gaseous Ir(cod), name: (1,5-cyclooctadiene)iridium / binary-encounter-Bethe (BEB) theory on Hartree-Fock orbitals with an ωB97M-V threshold (remark: not checked against measurements; Hartree-Fock's electronic state may differ from DFT's) / peak value of the total electron ionisation cross-section Q_ion: 26.8 Å² / electron energy at the peak of the ionisation cross section: 72 eV
gaseous Mo(cod)(CO), name: carbonyl(1,5-cyclooctadiene)molybdenum / binary-encounter-Bethe (BEB) theory on Hartree-Fock orbitals with an ωB97M-V threshold (remark: not checked against measurements; Hartree-Fock's electronic state may differ from DFT's) / peak value of the total electron ionisation cross-section Q_ion: 28.8 Å² / electron energy at the peak of the ionisation cross section: 73 eV
gaseous TeCl3, name: tellurium trichloride / binary-encounter-Bethe (BEB) theory on Hartree-Fock orbitals with an ωB97M-V threshold (remark: not checked against measurements) / peak value of the total electron ionisation cross-section Q_ion: 13.6 Å² / electron energy at the peak of the ionisation cross section: 67 eV
gaseous CoI(CO)3, name: tricarbonyliodocobalt / binary-encounter-Bethe (BEB) theory on Hartree-Fock orbitals with an ωB97M-V threshold (remark: not checked against measurements; its ionization threshold is unsure; Hartree-Fock's electronic state may differ from DFT's; a ground state's spin is unsure) / peak value of the total electron ionisation cross-section Q_ion: 14.9 Å² / electron energy at the peak of the ionisation cross section: 81 eV
gaseous AlHBr, name: bromohydridoaluminium / binary-encounter-Bethe (BEB) theory on Hartree-Fock orbitals with an ωB97M-V threshold (remark: not checked against measurements) / peak value of the total electron ionisation cross-section Q_ion: 8.03 Å² / electron energy at the peak of the ionisation cross section: 54 eV
gaseous MoOClI, name: chloroiodooxomolybdenum / binary-encounter-Bethe (BEB) theory on Hartree-Fock orbitals with an ωB97M-V threshold (remark: not checked against measurements; its ionization threshold is unsure; Hartree-Fock's electronic state may differ from DFT's) / peak value of the total electron ionisation cross-section Q_ion: 12.9 Å² / electron energy at the peak of the ionisation cross section: 70 eV
gaseous SeHCl, name: chlorohydridoselenium / binary-encounter-Bethe (BEB) theory on Hartree-Fock orbitals with an ωB97M-V threshold (remark: not checked against measurements) / peak value of the total electron ionisation cross-section Q_ion: 7.69 Å² / electron energy at the peak of the ionisation cross section: 64 eV
gaseous PF2Cl, name: chlorodifluorophosphine / binary-encounter-Bethe (BEB) theory on Hartree-Fock orbitals with an ωB97M-V threshold (remark: not checked against measurements) / peak value of the total electron ionisation cross-section Q_ion: 7.23 Å² / electron energy at the peak of the ionisation cross section: 90 eV
gaseous BH2(NMe2), name: (dimethylamino)borane / binary-encounter-Bethe (BEB) theory on Hartree-Fock orbitals with an ωB97M-V threshold (remark: not checked against measurements) / peak value of the total electron ionisation cross-section Q_ion: 10.0 Å² / electron energy at the peak of the ionisation cross section: 76 eV
gaseous Te(vinyl)Cl, name: chloro(vinyl)tellurium / binary-encounter-Bethe (BEB) theory on Hartree-Fock orbitals with an ωB97M-V threshold (remark: not checked against measurements) / peak value of the total electron ionisation cross-section Q_ion: 12.8 Å² / electron energy at the peak of the ionisation cross section: 64 eV
gaseous SnCl(OMe), name: chloro(methoxo)tin / binary-encounter-Bethe (BEB) theory on Hartree-Fock orbitals with an ωB97M-V threshold (remark: not checked against measurements) / peak value of the total electron ionisation cross-section Q_ion: 11.2 Å² / electron energy at the peak of the ionisation cross section: 70 eV
gaseous AlF3(NCMe), name: (acetonitrile)trifluoroaluminium / binary-encounter-Bethe (BEB) theory on Hartree-Fock orbitals with an ωB97M-V threshold (remark: not checked against measurements; its ionization threshold is unsure) / peak value of the total electron ionisation cross-section Q_ion: 10.4 Å² / electron energy at the peak of the ionisation cross section: 100 eV
gaseous Zr(OMe)4(NH3), name: amminetetramethoxozirconium / binary-encounter-Bethe (BEB) theory on Hartree-Fock orbitals with an ωB97M-V threshold (remark: not checked against measurements; Hartree-Fock's electronic state may differ from DFT's) / peak value of the total electron ionisation cross-section Q_ion: 25.1 Å² / electron energy at the peak of the ionisation cross section: 84 eV
gaseous AlMe(OH), name: hydroxo(methyl)aluminium / binary-encounter-Bethe (BEB) theory on Hartree-Fock orbitals with an ωB97M-V threshold (remark: not checked against measurements) / peak value of the total electron ionisation cross-section Q_ion: 8.00 Å² / electron energy at the peak of the ionisation cross section: 69 eV
gaseous WCl5(OMe2), name: pentachloro(dimethyl ether)tungsten / binary-encounter-Bethe (BEB) theory on Hartree-Fock orbitals with an ωB97M-V threshold (remark: not checked against measurements; its ionization threshold is unsure; Hartree-Fock's electronic state may differ from DFT's) / peak value of the total electron ionisation cross-section Q_ion: 25.7 Å² / electron energy at the peak of the ionisation cross section: 76 eV
gaseous GeMeI, name: iodo(methyl)germanium / binary-encounter-Bethe (BEB) theory on Hartree-Fock orbitals with an ωB97M-V threshold (remark: not checked against measurements) / peak value of the total electron ionisation cross-section Q_ion: 12.3 Å² / electron energy at the peak of the ionisation cross section: 56 eV